| Formula | Symmetry | System | Theory | Work function [eV] |
|---|---|---|---|---|
| HfPo | No. 194 | (11$\bar{2}$0)-oriented surface, 3.7 Å slab | DFT-HSE06 | 3.58 |
| RuB2 | - | (100) film, about 10 Å thick, with Fe for the outermost Ru | r²SCAN+rVV10 | 5.08 |